DFT results

amorphous SiO2 surface bearing 4.1 OH groups per nm², reaction O-H* + Mn(iPr-amd)2 → O-Mn(iPr-amd)* + HiPr-amd (Mn(iPr-amd)2 = bis(N,N'-diisopropylacetamidinato)manganese) at a full inhibitor layer of (dimethylamino)trimethylsilane (bound by SiMe3(NMe2) + H* → SiC3H9* + C2H7N; 2.8 per nm²), less one molecule per cell,, 1.45 nm² cell, gas at 10 Pa / transition-state theory on optB88-vdW//r2SCAN+rVV10 (remark: not checked against measurements; crowded by its periodic images; one patch of a glass that a learned potential made; the slab has a lower form; with estimated vibrations) / log10 of the net rate per site in s⁻¹ at 150 °C, for this reaction in the absence of competing ones 1.8 / log10 of the net rate per site in s⁻¹ at 250 °C, for this reaction in the absence of competing ones 0.4 / log10 of the net rate per site in s⁻¹ at 350 °C, for this reaction in the absence of competing ones -0.6